DFT results

Sc$_{3}$Si$_{5}$ (P1), neutral silicon monovacancy (3-fold site), 32-atom simulation cell | DFT (PBEsol) | DOS within ~0.4 eV of E$_{F}$ 0.398 states/eV per atom
AlGa$_{3}$P$_{4}$ (P3m1), nickel-on-aluminum substitution (site 1 of 2), on 1 of 6 sublattice sites | r2SCAN meta-GGA | cell parameter a 3.839 Å | cell parameter along the c axis 25.32 Å | mean distance between the dopant and its 4 nearest neighbours 2.267 Å | volume change per atom -0.708 %
InAg$_{2}$(001) surface (Cmcm), 12.0-Å-thick slab | HSE06 hybrid DFT | DOS within ~0.2 eV of E$_{F}$ 0.243 states/eV per atom
AgRhCa$_{2}$N (P4/mmm) | BEEF-vdW | incompressibility 67 GPa
PtBaSi$_{3}$ (I4mm), palladium-on-platinum substitution, on 1 of 5 sublattice sites | r2SCAN+rVV10 | ΔE$_{sub}$ 0.70 eV
ReTl$_{2}$Br$_{6}$ (C2/m), nanosheet, 1L | vdW-DF2 (remark: not the ground state; doubtful: it includes the strain energy of another functional's geometry) | E$_{form}$ -0.77 eV atom⁻¹
Mn$_{3}$CrS$_{6}$ (R-3) | r2SCAN meta-GGA | cell parameter a 6.063 Å | cell parameter along the c axis 16.61 Å
In3Ga2As3Sb2 (Imm2), (010) surface, 4.3 Å film | r2SCAN+D3(BJ) (remark: doubtful: it includes the strain energy of another functional's geometry) | surface formation energy 0.55 J/m^2